Simulation summary

At the r2SCAN+rVV10 level, Li2PdF4 (space group P21/c, monoclinic) shows a density-of-states mass of the holes of 6.47 mₑ, a holes' distance to the next band at their edge of 0.06 eV and a holes' least distance to the next band, among the states near their edge of 0.00 eV.